Simulation summary

PBEsol+D3(BJ) gives LiAgGeO3 [P212121] (remark: doubtful: it includes the strain energy of another functional's geometry) an energy of mixing from Ag2GeO3 and Li2GeO3 in the P212121 structure of -11.16 meV/atom.